- Ni$_2$RuInB in P4/mmm, Ru-99 Mossbauer data: r²SCAN Ru Mössbauer isomer shift with respect to ruthenium metal -0.50 mm/s, signed quadrupole coupling constant (QCC) of Ru -0.66 mm/s, main component V$_{zz}$ of the EFG tensor at Ru -8.53 ×10²¹ V/m², quadrupole asymmetry parameter for ruthenium 0.00
- BaRuInGa$_2$ in P4/mmm, Ru-99 Mossbauer data: r²SCAN Ru Mössbauer isomer shift with respect to ruthenium metal -0.33 mm/s, signed quadrupole coupling constant (QCC) of Ru 0.03 mm/s, main component V$_{zz}$ of the EFG tensor at Ru 0.41 ×10²¹ V/m², quadrupole asymmetry parameter for ruthenium 0.00
- Nb$_2$RuPt$_6$ in C2/m, Ru-99 Mossbauer data: r²SCAN Ru Mössbauer isomer shift with respect to ruthenium metal -0.23 mm/s, signed quadrupole coupling constant (QCC) of Ru -0.38 mm/s, main component V$_{zz}$ of the EFG tensor at Ru -4.95 ×10²¹ V/m², quadrupole asymmetry parameter for ruthenium 0.36
- TaCoRuSn in F$\bar{4}$3m, Ru-99 Mossbauer data: r²SCAN Ru Mössbauer isomer shift with respect to ruthenium metal -0.28 mm/s, signed quadrupole coupling constant (QCC) of Ru 0.00 mm/s
- SrRuIn4 in Pmma, 99Ru Mössbauer spectrum: r²SCAN Ru Mössbauer isomer shift with respect to ruthenium metal -0.57 mm/s, signed quadrupole coupling constant (QCC) of Ru 0.16 mm/s, main component V$_{zz}$ of the EFG tensor at Ru 2.03 ×10²¹ V/m², quadrupole asymmetry parameter for ruthenium 0.92
- Ba3Ru2Sn7 in Cmmm, 99Ru Mössbauer spectrum: r²SCAN Ru Mössbauer isomer shift with respect to ruthenium metal -0.49 mm/s, signed quadrupole coupling constant (QCC) of Ru 0.19 mm/s, main component V$_{zz}$ of the EFG tensor at Ru 2.51 ×10²¹ V/m², quadrupole asymmetry parameter for ruthenium 0.16
- RuPtCuSi in F$\bar{4}$3m, Ru-99 Mossbauer data: r²SCAN Ru Mössbauer isomer shift with respect to ruthenium metal -0.60 mm/s, signed quadrupole coupling constant (QCC) of Ru 0.00 mm/s
- MnRuGe$_4$ in I4/mcm, Ru-99 Mossbauer data: r²SCAN Ru Mössbauer isomer shift with respect to ruthenium metal -0.37 mm/s, signed quadrupole coupling constant (QCC) of Ru -0.03 mm/s, main component V$_{zz}$ of the EFG tensor at Ru -0.33 ×10²¹ V/m², quadrupole asymmetry parameter for ruthenium 0.00